DFT results

Q: What does vdW-DF2 give for CoPt7 (#139)?
A: The net magnetization is 0.40 μB per atom.

Q: What does PBEsol+SOC give for UAl2 (Fd-3m) (+3% uniaxial strain along [001], other dimensions held)?
A: The net magnetization is 0.70 μB per atom.

Q: What does HSE06 hybrid DFT give for TiPt2CoGe2 (#187) (under 9 GPa pressure)?
A: The net magnetization is 0.35 μB per atom.

Task: estimate the GGA-PBEsol result for Fe3C (#167) (120-degree spin ordering).
Answer: net magnetization 0.00 μB per atom
As measured, Fe3C (cementite, Pnma) has a saturation moment per atom of 1.2 μB (291 K, average per Fe atom at 18 C).